Simulation summary

Formula & Space group & Case & Theory & Volume [Å³ per atom] \\
\hline
CsNa4CuO2Se & P4/mmm & - & HSE12 & 23.4 \\
RhPt5 & Cmmm & -1.5% biaxial strain in the (010) plane & MACE-MPA-0 (machine-learned potential) & 15.3 \\